At the r2SCAN level, Cr2AlC MAX phase (space group P63/mmc) shows a density of states at the Fermi level of 0.43 per eV per atom.
At the r2SCAN level, Zn4Au2Sc (space group No. 136) shows a density of states at the Fermi level of 0.32 per eV per atom.